First-principles data

With DFT (r2SCAN), we obtain for La$_2$Ti$_3$O$_9$ (P-3m1) a bulk modulus B of 200 GPa. With DFT (r2SCAN), we obtain for Laves phase CsBi$_2$ (Fd-3m) a bulk modulus B of 30 GPa. With r²SCAN+rVV10, we obtain for K$_3$Au$_3$PbPo (R3m) a bulk modulus B of 21 GPa. Calculations on rubidium niobate (I-43m) with r²SCAN+rVV10 yield a bulk modulus B of 110 GPa. With r²SCAN+rVV10, we obtain for tetragonal potassium mercury tin telluride K2HgSnTe4 (#121) a bulk modulus B of 21 GPa. Calculations on InAlTe$_2$ (I4cm) with r²SCAN+rVV10 yield a bulk modulus B of 28 GPa. Calculations on Mo$_2$RuB$_2$ (P4/mbm) with DFT (r2SCAN) yield a bulk modulus B of 320 GPa. Calculations on TbRhBi (F-43m) with DFT (r2SCAN) yield a bulk modulus B of 98 GPa. With r²SCAN+rVV10, we obtain for Cs$_3$GaF$_6$ (C2/m) a bulk modulus B of 39 GPa. With DFT-PBE, we obtain for orthorhombic erbium palladium silicide ErPd2Si (#62) a bulk modulus B of 131 GPa. Calculations on CeCdF6 (P42/m) with r²SCAN+rVV10 yield a bulk modulus B of 68 GPa. Calculations on BaYCuS$_3$ (Cmcm) with r²SCAN+rVV10 yield a bulk modulus B of 62 GPa.